Computed values

[r2SCAN+rVV10] ZB AlN containing 16.7% strontium and 16.7% hafnium (cation basis), zero external stress, random alloy modelled by one Al32Sr8Hf8N48 SQS: effective coordination number of N = 3.3, mean bond length of N = 1.945 Å
[r2SCAN+rVV10] zinc blende AlN with B on 8.33% of the cation sites and Gd on 8.33% of the cation sites, stress-free, one quasi-random Al40B4Gd4N48 cell: effective coordination number of N = 3.6, mean bond length of N = 1.864 Å